* CSi in P6_3mc, No. 186, interstitial F at the C core of the basal 30° Shockley partial, 4H polytype, Burgers vector 1/3⟨1-100⟩, line along ⟨11-20⟩, glide plane (0001), core structure: glide set, with its core atoms paired along the line, one defect per 12.3 Å of line: r²SCAN (remark: this method missed its lab check in Si) segregation energy to the dislocation for charge state -1, sign chosen so that positive means attraction 3.63 eV, segregation energy to the dislocation for charge state +1, sign chosen so that positive means attraction 3.52 eV
* gas-phase dissociative ionization e⁻ + BMe2(NC4H8) → BMe(NC4H8) + CH3⁺ + 2 e⁻, ligand: pyrrolidino: CCSD(T)//ωB97X-D3(BJ) (remark: not checked against measurements) thermochemical threshold Eth(0 K) 14.20 eV
* amorphous In-Ga-Zn oxide (In:Ga:Zn = 3:2:1), O atom (bonded to 3 In and 1 Ga at 1.95 to 2.56 Å), defect-free, quenched sample 5: LAK on r²SCAN geometries (remark: such values missed their lab check; a learned potential made the glass) ¹⁷O quadrupole coupling C_Q (eQV_zz/h) -1.90 MHz
* H at the coincidence interface of Mo(110) with two sheets of graphene, solute density one per 1.12 nm², 16:22 coincidence cell, 6.2° rotation, graphene strained by -0.1% and -2.6%: r²SCAN+rVV10 (remark: not checked against measurements; an idealized interface, with no sites tried inside the graphene) solute binding energy at the most stable site relative to an interstitial site in bulk Mo, negative if bound -1.04 eV